hexagonal InBiO2 (P63/mmc) by HSE06 => mean density of states in a window of roughly ±0.2 eV centred on EF 0.123 states/eV per atom
NbW2MoS8 (Imm2), Bi substituting for W, 1 in 4 by r²SCAN+SOC => mean density of states in a window of roughly ±0.4 eV centred on EF 0.357 states/eV per atom
SrHOI (Pnma), (010) surface, 8.4 Å film by MACE-MPA-0 (machine-learned potential) => γ_surf 0.38 J/m2
tetragonal Au3Cu(100) slab (I4/mmm), thickness t = 9.9 Å by HSE06 => E_vac − EF 4.82 eV